At the DFT-PBEsol level, hafnium substituting for yttrium (HfY) in C15 Ir₂Y in Fd3̄m, No. 227 (substituted fraction x = 1/8) shows a substitution energy of 0.53 eV. According to PBE+D3(BJ), a freestanding sheet of Sn₂SeS₃ in P3̄m1, No. 164 (N = 2 layers) has a calculated band gap of 1.17 eV.